* KSn2Se4 (Cm): r²SCAN mean atomic volume 34 Å³/atom